Simulation summary

When R-3m KLaS2(10-14) on R-3m RbSmS2(10-14) is calculated with r2SCAN+rVV10, the interfacial work of separation is 1.00 J m⁻², the shortest interatomic distance across the interface is 2.84 angstrom and the interface dipole potential is -0.0407 eV.
When the ZnO(11-20) (P63mc)/Ca2GeO4(010) (Pnma) interface, fit 2 is calculated with r2SCAN+rVV10, the interfacial work of separation is 1.28 J m⁻², the shortest interatomic distance across the interface is 1.89 angstrom and the interface dipole potential is 1.56 eV.
When the Pd5B2(100) (C2/c)/ScS(100) (Fm-3m) interface is calculated with r2SCAN+rVV10, the interfacial work of separation is 2.39 J m⁻², the shortest interatomic distance across the interface is 2.40 angstrom and the contact potential difference (CPD) is 1.70 eV.
We ran r2SCAN+rVV10 on Ag(111) on N-ended Ta2N(0001) (ε-Fe2N structure) and found that its interfacial work of separation is 1.33 J m⁻², its adhesion energy W_ad (capped at twice the metal's surface energy) is 1.33 J m⁻², its wetting angle is 85.6 deg and its interface distance d_int is 1.99 angstrom.
We ran r2SCAN+rVV10 on Fm-3m Rb2PbCl6(100) on Cmc21 Si2N2O(110) and found that its interfacial work of separation is 0.588 J m⁻², its shortest interatomic distance across the interface is 2.14 angstrom and its interface dipole potential is -2.12 eV.
We ran r2SCAN+rVV10 on Pm-3m PrMg(100) on C2/m As2Te3(100) (remark: this method failed a lab check: work of separation) and found that its interfacial work of separation is 3.06 J m⁻².
When the BN(0001) (P63/mmc)/YF3(010) (Pnma) interface is calculated with r2SCAN+rVV10, the interfacial work of separation is 0.270 J m⁻², the shortest interatomic distance across the interface is 2.87 angstrom and the interface dipole potential is -0.145 eV.
When the TmIn3(111) (Pm-3m)/SrZn2P2(0001) (P-3m1) interface is calculated with r2SCAN+rVV10 (remark: this method failed a lab check: work of separation), the interfacial work of separation is 0.950 J m⁻².